Simulation summary

Task: estimate the r²SCAN result for Pd on Si's site paired with one Si vacancy in PdSi [Pnma] (remark: this method missed its lab check on diffusion in compounds; a lower path may exist).
Answer: a-axis diffusion barrier 1.13 eV, sum of defect formation energy and migration barrier along a, stoichiometric crystal at 300 °C 3.78 eV, migration barrier along the a axis relative to the lowest metastable state on the path 1.05 eV, Em along c 1.11 eV, defect formation energy plus migration barrier along the c axis, stoichiometric crystal at 300 °C 3.75 eV and migration barrier along the c axis relative to the lowest metastable state on the path 1.01 eV

Q: What does r²SCAN give for an O atom (bonded to 1 In and 3 Zn; 3.25 Å from the defect) at interstitial H (charge +1; as a hydroxyl; nearest metals Ga at 2.4 Å, Zn at 2.5 Å, Zn at 2.7 Å, Zn at 2.8 Å and Ga at 2.9 Å) in a-InGaZnO4 (remark: such values missed their lab check; a learned potential made the glass; includes a lasting rearrangement of the glass)?
A: The ¹⁷O quadrupolar coupling constant C_Q is 1.69 MHz and the electric field gradient asymmetry parameter is 0.72.

Task: estimate the rev-vdW-DF2 result for CH4 adsorbed on Mo(110) already carrying 5.3 CH3 adsorbates per square nanometre (A = 1.12 nm²).
Answer: internal C-H bond length of the adsorbate 1.10 Å

Q: What does r²SCAN give for an O atom (neighbours In at 2.11 Å (which has 5 O), In at 2.11 Å (4 O), In at 2.16 Å (6 O); 2.92 Å from the defect) at an O vacancy (charge +1; the missing O was bonded to 2 In and 1 Ga; nearest metals In at 1.8 Å, In at 2.1 Å, Ga at 2.3 Å, In at 3.0 Å and Ga at 3.4 Å) in amorphous 3:2:1 indium-gallium-zinc oxide (remark: not checked against measurements; a learned potential made the glass; it may ionize in a larger cell; this form is never the stable one in HSE06)?
A: The isotropic ¹⁷O hyperfine constant a_iso is -48.2 MHz, the ¹⁷O hyperfine tensor eigenvalue closest to zero is -35.7 MHz, the intermediate-magnitude ¹⁷O A-tensor principal component is -35.8 MHz and the principal ¹⁷O hyperfine coupling constant of largest magnitude is -73.1 MHz.

Q: What does HISS give for a H–Ga defect pair (H_i–Ga_Si) in low quartz (silica) (total magnetic moment 1 μB for q = +1 and 0 μB for q = 0)?
A: The configuration-coordinate difference ΔQ between the q = +1 and q = 0 equilibrium geometries is 2.45 amu^½ Å and the ΔR_max between charge states +1 and 0 is 0.21 Å.

Task: estimate the LDA result for Ce-doped polar orthorhombic ZrO2 (Pca2₁) with Ce on 6.25% of cation sites ((111)-oriented film, ε = -3% (biaxial), one Zr30Ce2O64 special quasirandom structure, monodomain, x1 along the long cell axis, x3 along P referenced to fluorite) (remark: not checked against measurements).
Answer: C11 438 GPa, C22 405 GPa, C33 356 GPa, C23 140 GPa, C13 163 GPa and C12 201 GPa

Task: estimate the r²SCAN result for a Zn atom (bonded to 4 O; 3.69 Å from the defect) at an O vacancy (charge +2; the missing O was bonded to 1 In and 3 Zn; nearest metals In at 2.1 Å, Zn at 2.3 Å, Zn at 2.7 Å, Zn at 3.1 Å and Zn at 3.2 Å) in amorphous InZnO_x (In/Zn = 1/3) (remark: such values missed their lab check; a learned potential made the glass).
Answer: electric quadrupole interaction constant C_Q(⁶⁷Zn) 24.2 MHz and electric field gradient asymmetry parameter 0.17

Q: What does r²SCAN give for aluminum at the Σ3 (111)[1-10] symmetric tilt grain boundary in fcc copper (one segregated atom for every 0.66 nm² of boundary) (remark: not checked against measurements)?
A: The ΔE_seg,FS from substitutional bulk Cu, minimum-energy site on either fracture surface, negative if bound is -0.18 eV.

Q: What does r²SCAN give for a Si–C defect pair (Si_Hf–C_O) in o-hafnium oxide [Pca21] (ground-state structure at each charge state q) (remark: not checked against measurements)?
A: The relaxation volume (charge state +1, electron reservoir at the VBM) is -1.0 Å³ and the Ω_rel for q = +1 with EF at the conduction-band minimum is 0.7 Å³.

Task: estimate the HSE result for In2Au4K [I4/mcm] (r2SCAN-relaxed structure).
Answer: average carrier speed at the Fermi level 10.9 ×10⁵ m/s

Q: What does HSE06 ΔSCF on r2SCAN geometries give for substitutional Se on the N site (Se_N) in beta-silicon nitride [P63/m] (charge -3, on the N site with 3 Si at 1.73 to 1.74 Å, atom: Se with 5 Si at 2.30 to 2.90 Å and 6 N at 2.67 to 2.93 Å, part of the defect) (remark: such values missed their lab check, which had only other elements)?
A: The Se 3d BE shift referenced to the selenium-on-nitrogen defect with charge +1 is -4.73 eV.

Task: estimate the transition-state theory on r2SCAN+rVV10 result for a single Ru adatom on one layer of pseudomorphic Nb on Ta(110) (remark: not checked against measurements; the added element's arrangement is assumed).
Answer: hopping rate per path in the easiest direction at 25 °C 3500 s⁻¹, hopping rate per path in the easiest direction at 100 °C 190000 s⁻¹, hopping rate per path in the easiest direction at 250 °C 1.8e+07 s⁻¹ and hopping rate per path in the easiest direction at 400 °C 2.2e+08 s⁻¹

Q: What does ωB97M(2) with measured sublimation enthalpies give for the reaction Ru(dmpd)2(g) + 3 H2(g) → Ru(s) + 7 C2H4(g) (dmpd: 2,4-dimethylpentadienyl) (remark: the same calculation in ωB97M-V missed its lab check)?
A: The 298 K reaction enthalpy is 2.85 eV.

Task: estimate the PW6B95-D3(BJ)//ωB97X-D3(BJ) result for the gas-phase abstraction Pt(MeCp)(CH3)3 + Cl → Pt(MeCp)(CH2)(CH3)2 + HCl (remark: the same calculation in ωB97M-V missed its lab check on transition metals' reaction enthalpies).
Answer: ΔH_rxn at 298 K -15.5 kJ/mol

Q: What does HSE06-D3(BJ)//r2SCAN+rVV10 give for the reaction Al(hfac)* + 2 F* → Al vacancy + AlF2(hfac)(g) at a top Al atom (originally bonded to 5 F) on (11-20) facet of α-AlF3 (cell area 1.39 nm²) (remark: not checked against measurements)?
A: The energy cost of releasing the etch product from the surface into the gas phase is 4.10 eV.

Task: estimate the r2SCAN on r2SCAN+rVV10 geometries result for a surface Ti atom (bonded to 5 N, and to O of the adsorbate; level with the adsorbate-free surface's top heavy atom) beside intact adsorbed N2O on bare TiN(100) surface (surface coverage 0.86 nm⁻²) (remark: at best metastable, as a reacted form is lower).
Answer: atoms-in-molecules (AIM) charge on Ti in the ground state 1.94 e and Bader charge of Ti with the core hole (hole charge included) 1.55 e

Task: estimate the r²SCAN result for Ti at the coincidence interface of Cu(111) with N-terminated wurtzite AlN(000-1) (most stable interstitial site, one solute atom per 0.72 nm², matched at 13:9 surface cells, rotated by 13.9°, AlN strained by -2.2% and -2.2%) (remark: not checked against measurements; an idealized interface, with no sites tried inside the AlN).
Answer: E_seg relative to a substitutional site in bulk Cu (negative if bound) -1.63 eV

Task: estimate the PBEsol on r2SCAN geometries result for 1/3[-12-10](10-10) slip in aluminum nitride (AlN) [P63mc] (glide plane in the 1.79 Å interlayer gap) (remark: not checked against measurements).
Answer: unstable stacking-fault energy, relaxed only along the normal 2468 mJ/m²

Q: What does r2SCAN+rVV10 give for wurtzite-type GaN with magnesium substituted on 25% and tungsten on 8.33% of the cation sites (0 GPa, Ga32Mg12W4N48 quasirandom supercell, single configuration)?
A: The N effective coordination number is 3.7 and the average bond length of N is 1.958 Å.

Task: estimate the r2SCAN+rVV10 result for the reaction Si-N + HBr → Si-Br + H-N of one molecule with one Si-N bond in amorphous Si2N2O (at one 1.87 Å bond picked for a low product, with the attacked Si bonded to 1 O and 3 N, and the leaving N to 3 Si at angles of 89° and 153° to the bond) (remark: this method missed its lab check on reaction energies; a learned potential made the glass).
Answer: product-state energy with the free molecule plus empty glass as the zero of energy (negative = more stable) -0.94 eV

Q: What does PBEsol + a wind-force scattering model give for the migration of a lattice Al atom into a neighboring V_Al site in Al3Pt2 [P-3m1] (Al(1a) → Al(2d) jump, d = 3.04 Å, fractional displacement (0.33, 0.67, -0.35)) (remark: the same calculation in r2SCAN missed its lab check; its sign is often wrong in transition metals)?
A: The K (= Z*w·ρ, j ∥ jump direction, negative along the electron flow) is -41 μΩ·cm.

Q: What does HSE06 on r2SCAN geometries give for an H atom (of a hydroxyl; nearest O at 1.044 and 1.34 Å; its O has Zn at 1.93 Å (which has 4 O), In at 2.13 Å (6 O), In at 2.29 Å (5 O)) at interstitial H (charge -1; as a hydroxyl; nearest metals Zn at 2.3 Å, Ga at 2.4 Å, Ga at 2.4 Å, In at 2.8 Å and In at 2.9 Å) in amorphous 2:2:1 indium-gallium-zinc oxide (remark: such values missed their lab check, which had only other elements; a learned potential made the glass; it may ionize in a larger cell; metals trap two of the electrons, and in HSE06 such forms are almost never as stable as charge +1)?
A: The ²H quadrupole coupling constant C_Q is 0.115 MHz and the electric field gradient asymmetry parameter is 0.14.

Q: What does r2SCAN + T-matrix and Boltzmann transport give for C on Ga's site in zinc-blende GaAs [F-43m] (neutral, 1 unpaired electron, 1e20 defects/cm³) (remark: this method missed its lab check; leaves out scattering by the defect's spin or reorientation; the change in the bonds probably reaches beyond the atoms calculated)?
A: The LTC at 300 K with the defect modelled solely by its mass difference ΔM is 35.3 W/m-K and the κL (300 K, defect IFC perturbation only) is 27.6 W/m-K.

Task: estimate the RPBE result for Ru substituting for Al at the Σ3 (111)[1-10] symmetric tilt grain boundary in CsCl-type RhAl (one solute atom per 0.61 nm²) (remark: not checked against measurements).
Answer: lowest segregation energy, referenced to a substitutional site in bulk RhAl (negative values favour segregation) -0.50 eV

Q: What does r²SCAN give for regular Hf–O bond near the interface between amorphous InGa3Zn2O8 and amorphous HfO2 on top of it (1.6 Å into the amorphous HfO2 from interface 2, total charge 0, reaction: Hf-O + HF → Hf-F + H-O) (remark: one path at one site in one model; the start was held apart, and is no minimum; a doubtful saddle; no saddle lies above both ends; more than one step, with one saddle converged; only H's modes are counted; not checked against measurements)?
A: The ZPE correction to the forward barrier (H) is 0.000 eV, the change in forward barrier height due to zero-point energy, deuterated is 0.000 eV, the change in reverse barrier height due to zero-point energy, H case is -0.041 eV, the change in reverse barrier height due to zero-point energy, D case is -0.029 eV, the ZPE correction to ΔE_rxn with ordinary hydrogen (protium) is 0.041 eV and the ZPE correction to ΔE_rxn with D in place of H is 0.029 eV.

Task: estimate the r2SCAN molecular dynamics result for one impact of a neutral 15 eV Ar atom on Si(100)-(2×1):Cl with one Cl per dimer Si atom (incident along the normal, aimed at a point 0.1 Å from the highest atom, which is Cl, on a line that passes 0.10 Å from Cl 1.9 Å above the top and 0.67 Å from Si at the top, slab at 0 K, depths below the host's highest atom, negative above it) (remark: one trajectory, not a mean).
Answer: depth of the incident particle at 1.3 fs -5.63 Å, depth of the incident particle at 8.9 fs -4.98 Å, depth of the incident particle at 16.6 fs -4.33 Å, depth of the incident particle at 25.1 fs -3.70 Å, depth of the incident particle at 29.6 fs -3.46 Å and depth of the incident particle at 62.1 fs -3.52 Å

Task: estimate the ωB97M-V//r2SCAN+rVV10 result for C2H4-adsorbed hydroxylated α-Al2O3 (0001) surface, 15.3 bridging OH groups/nm² (intact molecule, surface coverage 0.73 nm^-2) (remark: not checked against measurements).
Answer: adsorption energy, defined as E(adsorbate/surface) − E(surface) − E(free adsorbate) -0.33 eV

Q: What does HSE give for a near-interface Si vacancy in Si4O5N2/Si(001) (Δz = 0.6 Å into Si from interface 2, bonded to 2 O, 2 Si) (remark: one site in one model; the defect moves or rebonds away from this site; this method missed its lab check)?
A: The isotropic 29Si hyperfine parameter at the most spin-polarized atom in charge state -1 is -261.0 MHz.

Task: estimate the a collision-limit estimate on CCSD(T)//PBE0-D3(BJ) result for the gas-phase reaction MoO2Cl2(PMe3) → MoO2Cl2 + PMe3 (remark: not checked against measurements).
Answer: upper limit of log10 k∞ (k∞ in s⁻¹) at 200 °C 7.3, upper limit of log10 k∞ (k∞ in s⁻¹) at 300 °C 9.3 and upper limit of log10 k∞ (k∞ in s⁻¹) at 400 °C 10.6

Task: estimate the rev-vdW-DF2//PBE0-D3(BJ) result for the gas-phase reaction Al(CH3)F2 → AlF + CH3F (remark: the same calculation in ωB97M-V missed its lab check on main-group barriers).
Answer: ΔH‡_298 (single step) 380.3 kJ/mol

Q: What does HSE06 + one-dimensional multiphonon theory give for vanadium (V, which isn't a vacancy) on Si's site in 4H-SiC [P63mc] (on the quasi-cubic site of Si, net spin 0 μB at charge +1 and 1 μB at charge 0) (remark: from an extrapolated curve; other routes probably dominate; such values missed their lab check badly, and real capture can be far faster)?
A: The direct multiphonon electron capture cross-section at 300 K, charge state +1 is 3e-23 cm², the direct multiphonon electron capture cross-section at 150 K, charge state +1 is 3.8e-23 cm², the direct multiphonon electron capture cross-section at 450 K, charge state +1 is 5.6e-23 cm², the electron capture coefficient Cn at 300 K by direct multiphonon capture, initial charge state +1 is 5.9e-16 cm³/s and the thermal activation energy of σn near 300 K, electron capture at q = +1 is 0.02 eV.

Task: estimate the RPBE + Boltzmann transport result for Pd2Si [P-62m] (remark: the same calculation in r2SCAN missed its lab check; the phonons aren't converged).
Answer: electron mean free path in the a direction at 295 K, as the ρλ product over the electron-phonon resistivity 8.13 nm, c-axis electron mean free path at 295 K, ρλ/ρph 7.18 nm, a-axis electron mean free path at 295 K (current-weighted average) 8.45 nm and c-axis electron mean free path at 295 K (current-weighted average) 7.76 nm